DFT results

Pd6InBi2, (10-10) film, about 13 Å thick (on the ordered crystal's own axes) / hybrid DFT (HSE06) / calculated E_gap: 0.00 eV
Sb2SSeI2 (No. 6), sheet, 3L / HISS+SOC / calculated E_gap: 1.29 eV
Hf2MoZn2 (Cmmm), (100) surface, 7.3 Å film / hybrid DFT (HSE06) / calculated E_gap: 0.00 eV
RhNb, (101) film, about 11 Å thick, with zirconium in place of the outermost niobium / DFT (PBEsol) / calculated E_gap: 0.00 eV
Al2Ga3P4Sb (No. 5) / hybrid DFT (HSE06) / calculated E_gap: 1.48 eV
In2Ga4Te5Se (Cm), sheet, 1 layer / HSE06+D3(BJ) / calculated E_gap: 2.15 eV
Mg2SSe (100) (No. 59), film thickness 5.6 Å / DFT (r2SCAN) / calculated E_gap: 0.98 eV
Pt2W, (010) film, thickness ≈ 8 Å / hybrid DFT (HSE06) / calculated E_gap: 0.00 eV
BaEu3Ti4O10 (I4/mmm) / HSEsol / calculated E_gap: 0.00 eV
In4Ag (100) (No. 87), film thickness 6.9 Å / DFT (r2SCAN) / calculated E_gap: 0.00 eV
MoBa2O4 (001) (No. 139), film thickness 13.5 Å / hybrid DFT (HSE06) / calculated E_gap: 0.00 eV
HgCd4S5 (No. 44) / hybrid DFT (HSE06) / calculated E_gap: 1.71 eV
FeSeO4 (No. 31) / hybrid DFT (HSE06) (remark: not the ground state) / calculated E_gap: 2.81 eV
Rh3Ta (No. 194) / WC / calculated E_gap: 0.00 eV
Pb6Se5Te (10-10) (No. 164), film thickness 3.8 Å / HSEsol / calculated E_gap: 1.19 eV
trigonal K2SiH6 (11-20), film thickness 5.3 Å / HISS / calculated E_gap: 2.68 eV
Mg2SrF6 (No. 162) / HSEsol / calculated E_gap: 9.21 eV
Cu3Na3P2Se2S6 (No. 1) / hybrid DFT (HSE06) / calculated E_gap: 2.90 eV
GaNiRh2Sc4 (No. 166) / DFT (PBEsol) / calculated E_gap: 0.00 eV
MgLaIrGe2 (I-4m2), (100) surface, 6.2 Å film / hybrid DFT (HSE06) / calculated E_gap: 0.00 eV
GaHf2C (11-20) (No. 166), film thickness 9.8 Å / rev-vdW-DF2 / calculated E_gap: 0.00 eV
Zn2MgP2 (No. 164) / DFT (PBEsol) / calculated E_gap: 0.46 eV
Al5InSe5S (No. 8) / HSE06+D3(BJ) / calculated E_gap: 1.92 eV
Zr2PbBaO6 (No. 146) / hybrid DFT (HSE06) / calculated E_gap: 4.55 eV
LiGeBiTe3 (11-20) (No. 156), film thickness 8.5 Å / hybrid DFT (HSE06) / calculated E_gap: 1.35 eV
CdO, (101) film, about 10 Å thick, with magnesium in place of the outermost cadmium / HISS / calculated E_gap: 2.97 eV
Sc2PdCu (P4/mmm), (110) surface, 9.2 Å film / hybrid DFT (HSE06) / calculated E_gap: 0.00 eV
BiIn3Te4 (100) (No. 139), film thickness 15.6 Å / HISS / calculated E_gap: 0.00 eV
La2GaTe (R-3m), (11-20) surface, 10.8 Å film / hybrid DFT (HSE06) / calculated E_gap: 0.00 eV
In3Ga2As3Sb2 (Imm2), (010) surface, 8.7 Å film / hybrid DFT (HSE06) / calculated E_gap: 0.94 eV
In2AuPd2, (100) film, roughly 11 angstroms thick, using the ordered phase's crystallographic axes, outermost indium atoms replaced by tin / DFT (r2SCAN) / calculated E_gap: 0.00 eV
Sn6Fe4Mg (001) (No. 121), film thickness 9.5 Å / HISS / calculated E_gap: 0.00 eV